DFT-PBE run on As₃C₃MoNb₅ in P3m1 finished: density of states within about 0.4 eV of the Fermi level = 0.579 states/eV per atom
r2SCAN+rVV10 run on CaMg₄Sr in P6₃mc (remark: doubtful) finished: density of states within about 0.4 eV of the Fermi level = 0.688 states/eV per atom